hexagonal VSe2 (P63mc) by PBEsol+DMFT → largest lasting moment of a d shell in the paramagnet 0.655 μB, largest instantaneous moment of a d shell 1.938 μB, mass enhancement of the quasiparticles 1.701